Computed values

compound	system	functional	remark	result
breaking of the silicon–silicon bond in SiF3-Si(SiH3)2GeH3 (a molecular model of SiGe) by the HF2⁻ ion in water	explicit solvation by 3 further H2O, 1 mol dm⁻³ etchant, by an associative mechanism	ωB97M-V/SMD//B3LYP-D4	this method missed its lab check	gas-phase electronic part of the Gibbs energy barrier at 25 °C 62.1 kJ/mol; continuum solvation part of the Gibbs energy barrier at 25 °C -43.9 kJ/mol; zero-point part of the Gibbs energy barrier at 25 °C 3.0 kJ/mol; thermal enthalpy part of the Gibbs energy barrier at 25 °C -5.8 kJ/mol; entropic (-TΔS) part of the Gibbs energy barrier at 25 °C 12.6 kJ/mol
H3PO4-induced rupture of the Si-O linkage in the Si(CH2NH2)(OH)2-OSiH3 cluster (a model of a low-k film or a silane monolayer) in aqueous solution	explicit solvation by 3 further H2O, 1 mol dm⁻³ etchant, by an associative mechanism	ωB97M-V/SMD//B3LYP-D4	this method missed its lab check	gas-phase electronic part of the Gibbs energy barrier at 25 °C 75.0 kJ/mol; continuum solvation part of the Gibbs energy barrier at 25 °C -22.9 kJ/mol; zero-point part of the Gibbs energy barrier at 25 °C -8.4 kJ/mol; thermal enthalpy part of the Gibbs energy barrier at 25 °C -1.9 kJ/mol; entropic (-TΔS) part of the Gibbs energy barrier at 25 °C 8.1 kJ/mol
oxidation of the Si-Ge bond of Si(GeH3)3-GeH3, a molecular model of SiGe, by CH₃C(O)OOH with HF in aqueous solution	+3 explicit H2O, [preassociated etchant] = 1 M, one-step oxidation	ωB97M-V/SMD//B3LYP-D4	this method missed its lab check; ωB97M-V's barriers for Ge and SiGe are far above those from measured etch rates	gas-phase electronic part of the Gibbs energy barrier at 25 °C 94.8 kJ/mol; continuum solvation part of the Gibbs energy barrier at 25 °C -19.9 kJ/mol; zero-point part of the Gibbs energy barrier at 25 °C -5.3 kJ/mol; thermal enthalpy part of the Gibbs energy barrier at 25 °C 2.1 kJ/mol; entropic (-TΔS) part of the Gibbs energy barrier at 25 °C 53.9 kJ/mol
the aqueous cleavage of the Ge-Si bond of Ge(OH)-Si at a corner of a ten-atom cage cut from silicon and capped with H, as on a (111) face, with Si elsewhere (a cluster model of SiGe) by F⁻	3 further explicit waters, etchant at 1 mol/L, direct path with no adduct	ωB97M-V/SMD//B3LYP-D4	this method missed its lab check; ωB97M-V's barriers for Ge and SiGe are far above those from measured etch rates	gas-phase electronic part of the Gibbs energy barrier at 25 °C 6.9 kJ/mol; continuum solvation part of the Gibbs energy barrier at 25 °C 92.5 kJ/mol; zero-point part of the Gibbs energy barrier at 25 °C -8.5 kJ/mol; thermal enthalpy part of the Gibbs energy barrier at 25 °C -0.5 kJ/mol; entropic (-TΔS) part of the Gibbs energy barrier at 25 °C 57.9 kJ/mol
reaction in which H2O2 oxidizes the Si-Si bond of the silicon model cluster SiH(SiH3)2-SiH3 in water	6 extra explicit H2O, [etchant] = 1 M, multistep oxidation pathway	ωB97M-V/SMD//B3LYP-D4	this method missed its lab check	gas-phase electronic part of the Gibbs energy barrier at 25 °C 88.9 kJ/mol; continuum solvation part of the Gibbs energy barrier at 25 °C -17.5 kJ/mol; zero-point part of the Gibbs energy barrier at 25 °C -1.4 kJ/mol; thermal enthalpy part of the Gibbs energy barrier at 25 °C -0.6 kJ/mol; entropic (-TΔS) part of the Gibbs energy barrier at 25 °C 53.2 kJ/mol
the aqueous oxidation of the Si-H bond of SiH3-H by peracetic acid with HF	3 further explicit waters, etchant at 1 mol/L, its parts already together, one-step oxidation	ωB97M-V/SMD//B3LYP-D4	this method missed its lab check	gas-phase electronic part of the Gibbs energy barrier at 25 °C 131.3 kJ/mol; continuum solvation part of the Gibbs energy barrier at 25 °C -31.3 kJ/mol; zero-point part of the Gibbs energy barrier at 25 °C -1.8 kJ/mol; thermal enthalpy part of the Gibbs energy barrier at 25 °C -2.0 kJ/mol; entropic (-TΔS) part of the Gibbs energy barrier at 25 °C 43.5 kJ/mol
the aqueous cleavage of the Al-N bond of AlF2(H2O)-NHAl(OH)2(H2O) (a cluster model of AlN) by OH⁻	3 further explicit waters, etchant at 1 mol/L, hydrolysis	ωB97M-V/SMD//B3LYP-D4	this method missed its lab check; the metal has fewer neighbors than in many solids, so may react far more easily than its film; the metal may hold too few waters; ωB97M-V's barriers on metals are below measured ones; forms with a further bridge, which can be much lower, were left out	gas-phase electronic part of the Gibbs energy barrier at 25 °C 18.9 kJ/mol; continuum solvation part of the Gibbs energy barrier at 25 °C 34.4 kJ/mol; zero-point part of the Gibbs energy barrier at 25 °C -11.1 kJ/mol; thermal enthalpy part of the Gibbs energy barrier at 25 °C 1.4 kJ/mol; entropic (-TΔS) part of the Gibbs energy barrier at 25 °C -4.1 kJ/mol
combined attack of H3PO4 and H3O⁺ on a Si(CH2SiH3)(OH)2-NHSiH3 cluster representing SiCN with Si–N bond rupture in aqueous medium	1 M pre-complexed etchant, +3 explicit H2O, associative route	ωB97M-V/SMD//B3LYP-D4	this method missed its lab check; ωB97M-V's Si-N barriers are far below those from measured etch rates	gas-phase electronic part of the Gibbs energy barrier at 25 °C -61.5 kJ/mol; continuum solvation part of the Gibbs energy barrier at 25 °C 11.7 kJ/mol; zero-point part of the Gibbs energy barrier at 25 °C 28.5 kJ/mol; thermal enthalpy part of the Gibbs energy barrier at 25 °C -6.6 kJ/mol; entropic (-TΔS) part of the Gibbs energy barrier at 25 °C 71.7 kJ/mol
the aqueous cleavage of the Si-O bond of Si(OH)3-OSiH3 (a cluster model of SiO2) by H3PO4 with H3O⁺	3 further explicit waters, etchant at 1 mol/L, its parts already together, associative path	ωB97M-V/SMD//B3LYP-D4	this method missed its lab check; a lower path may exist	gas-phase electronic part of the Gibbs energy barrier at 25 °C 24.6 kJ/mol; continuum solvation part of the Gibbs energy barrier at 25 °C -30.3 kJ/mol; zero-point part of the Gibbs energy barrier at 25 °C 17.1 kJ/mol; thermal enthalpy part of the Gibbs energy barrier at 25 °C -5.1 kJ/mol
oxidation of the Ge-H bond of GeH2(SiH3)-H (SiGe cluster model) by H2O2(aq) with NH3(aq)	+3 explicit H2O, [preassociated etchant] = 1 M, one-step oxidation	ωB97M-V/SMD//B3LYP-D4	this method missed its lab check; B3LYP-D4 and ωB97M-V disagree, so the saddle may be misplaced; probably too high, as this functional overestimates saddles with a long O-O bond; ωB97M-V's barriers for Ge and SiGe are far above those from measured etch rates	gas-phase electronic part of the Gibbs energy barrier at 25 °C 130.8 kJ/mol; continuum solvation part of the Gibbs energy barrier at 25 °C -15.7 kJ/mol; zero-point part of the Gibbs energy barrier at 25 °C -3.9 kJ/mol; thermal enthalpy part of the Gibbs energy barrier at 25 °C 1.4 kJ/mol; entropic (-TΔS) part of the Gibbs energy barrier at 25 °C 47.3 kJ/mol
cleavage of the Zr-O bond in Zr(OSiH3)2(OH)-OSiH3 (a model cluster for Zr silicate) by aqueous HCl	route starting with metal binding of the new group, in 1 M pre-associated etchant with 3 extra explicit solvent waters	ωB97M-V/SMD//B3LYP-D4	this method missed its lab check; B3LYP-D4 and ωB97M-V disagree, so the saddle may be misplaced; the metal has fewer neighbors than in many solids, so may react far more easily than its film; the metal may hold too few waters; ωB97M-V's barriers on metals are below measured ones; forms with a further bridge, which can be much lower, were left out	gas-phase electronic part of the Gibbs energy barrier at 25 °C 51.1 kJ/mol; continuum solvation part of the Gibbs energy barrier at 25 °C -2.3 kJ/mol; zero-point part of the Gibbs energy barrier at 25 °C -1.1 kJ/mol; thermal enthalpy part of the Gibbs energy barrier at 25 °C -1.3 kJ/mol; entropic (-TΔS) part of the Gibbs energy barrier at 25 °C 6.2 kJ/mol
aqueous cleavage of the Ge-O bond of GeH2(GeH3)-OH (a cluster model of germanium) by HF with H3O⁺	1 M pre-complexed etchant, +3 explicit H2O, associative route	ωB97M-V/SMD//B3LYP-D4	this method missed its lab check; rough, as its top isn't a saddle	gas-phase electronic part of the Gibbs energy barrier at 25 °C -53.1 kJ/mol; continuum solvation part of the Gibbs energy barrier at 25 °C 5.0 kJ/mol; zero-point part of the Gibbs energy barrier at 25 °C 10.7 kJ/mol; thermal enthalpy part of the Gibbs energy barrier at 25 °C 4.2 kJ/mol
aqueous oxidation of the Si-H bond of SiH(NH2)2-H (a cluster model of H-rich nitride or polysilazane) by H2O2	3 extra explicit H2O, [etchant] = 1 M, multistep oxidation pathway	ωB97M-V/SMD//B3LYP-D4	this method missed its lab check	gas-phase electronic part of the Gibbs energy barrier at 25 °C -4.0 kJ/mol; continuum solvation part of the Gibbs energy barrier at 25 °C 14.5 kJ/mol; zero-point part of the Gibbs energy barrier at 25 °C 3.3 kJ/mol; thermal enthalpy part of the Gibbs energy barrier at 25 °C -5.4 kJ/mol; entropic (-TΔS) part of the Gibbs energy barrier at 25 °C 58.3 kJ/mol
reaction in water in which the HO2⁻ anion oxidizes the Ge–H bond of the Ge cluster model Ge(GeH3)2(OH)-H	etchant conc. 1 M, single-step oxidation, 3 added explicit H₂O	ωB97M-V/SMD//B3LYP-D4	this method missed its lab check; probably too high, as this functional overestimates saddles with a long O-O bond; ωB97M-V's barriers for Ge and SiGe are far above those from measured etch rates	gas-phase electronic part of the Gibbs energy barrier at 25 °C -13.3 kJ/mol; continuum solvation part of the Gibbs energy barrier at 25 °C 76.8 kJ/mol; zero-point part of the Gibbs energy barrier at 25 °C 0.1 kJ/mol; thermal enthalpy part of the Gibbs energy barrier at 25 °C 1.2 kJ/mol
the aqueous oxidation of the Si-Si bond of SiH2(OH)-SiH3 (a cluster model of silicon) by H2O2 with HF	3 further explicit waters, etchant at 1 mol/L, its parts already together, multistep oxidation	ωB97M-V/SMD//B3LYP-D4	this method missed its lab check	gas-phase electronic part of the Gibbs energy barrier at 25 °C 31.3 kJ/mol; continuum solvation part of the Gibbs energy barrier at 25 °C 20.8 kJ/mol; zero-point part of the Gibbs energy barrier at 25 °C -3.0 kJ/mol; thermal enthalpy part of the Gibbs energy barrier at 25 °C -1.4 kJ/mol; entropic (-TΔS) part of the Gibbs energy barrier at 25 °C 52.0 kJ/mol
H3O⁺-mediated Si–N hydrolysis in the SiN_x cluster model SiF3-NHSiH3 in aqueous acid	no extra explicit H2O, [etchant] = 1 M, associative mechanism	ωB97M-V/SMD//B3LYP-D4	this method missed its lab check; with so few waters the barrier may be far off; ωB97M-V's Si-N barriers are far below those from measured etch rates	gas-phase electronic part of the Gibbs energy barrier at 25 °C 130.9 kJ/mol; continuum solvation part of the Gibbs energy barrier at 25 °C -27.8 kJ/mol; zero-point part of the Gibbs energy barrier at 25 °C -9.9 kJ/mol; thermal enthalpy part of the Gibbs energy barrier at 25 °C 0.8 kJ/mol; entropic (-TΔS) part of the Gibbs energy barrier at 25 °C -3.2 kJ/mol